compound; space group; case; method; remark; result
MgSr3Si8; R32; -; PBE; -; cell volume per atom 22.6 Å³ per atom
Ti2ZrSi2Ge; Cmmm; external pressure of 10 GPa; PET-OMat-S (machine-learned potential); -; cell volume per atom 15.1 Å³ per atom
Ni3Ta; Fm-3m; -; PET-OMat-S (machine-learned potential); -; minimum optical phonon frequency ω_min at the Γ point (imaginary modes negative) 155.8 1/cm
SnCdAu3; P3m1; under +3.6% shear between [11-20] and [0001]; PBEsol; doubtful; "shortest Sn–neighbor distance in the first coordination shell 2.754 angstrom; longest Sn bond length in the first coordination shell 3.388 angstrom"
Ba8Pb2AsP; Amm2; -; PBEsol+D3(BJ); -; theoretical bandgap energy 0.00 eV
fcc indium; -; -; rSCAN; -; "D(E) averaged from about 0.2 eV below to about 0.2 eV above E_F 0.434 states/eV per atom; average band velocity magnitude at E_F 15.14 10⁵ m/s"
ZnPbSSe; R3m; -; rev-vdW-DF2; -; effective mass of electrons 0.47 mₑ
Ca2SrF6; I4/mmm; biaxially strained by +1% in the (001) plane; PBE; -; "reciprocal of the direction-averaged inverse hole effective mass 2.126 mₑ; energy relative to the unstrained structure 1.411 meV per atom; mean in-plane normal stress in the tension-positive convention 1.495 GPa"